Computed values

With PBEsol ΔSCF on r2SCAN+rVV10 geometries, we obtain for a surface Ga atom (bonded to 5 O, and to F of the adsorbate; 1.6 Å below the adsorbate-free surface's top heavy atom) beside reacted NF3 (split into NO (with O from the slab, with no bond to the surface) and 3 × F (on Ga)) on bare (010) face of beta-Ga<sub>2</sub>O<sub>3</sub> (adsorbed at a surface density of 0.73 × 10¹⁴ per cm²) (remark: its lab check passed, but had no case like this; the surface is metastable, as it has a lower form; other products may be lower) a Ga 2p3/2 core-level shift with respect to the substrate line of 0.49 eV.